First-principles data

compound; space group; functional; bulk modulus [GPa]
Y₃PtAu₂In₃; P-62m, no. 189; r²SCAN; 100
Sc₂Mn₃Si₄; P2₁/c, no. 14; r²SCAN; 89
SrBiO₂Br; Cmcm, no. 63; r²SCAN; 43
Mn₃B₇O₁₃F; R3c, no. 161; r²SCAN+U; 139
Y₃MgIn; Cmcm, no. 63; r²SCAN; 51
Mg₆Ga₅Al; Immm, no. 71; r²SCAN; 56
Ba6PtP2; C2/m; r²SCAN+rVV10; 15
Ca6Pt2In; Immm; r²SCAN; 38
ZrNiZn5; P4/mmm; r²SCAN; 109
Ga₂Se₂S; Cc, no. 9; r²SCAN; 36
Ni₅AuAl₄; P4/mmm, no. 123; r²SCAN; 179
Rh₃AuAl₄; P4/mmm, no. 123; r²SCAN; 190